gas-phase dissociative ionization e⁻ + Cu(allyl)2 → Cu(allyl)⁺ + allyl + 2 e⁻ by B2GP-PLYP-D3(BJ)//ωB97X-D3(BJ) (remark: not checked against measurements) → reaction threshold energy from thermochemistry at 0 K 8.81 eV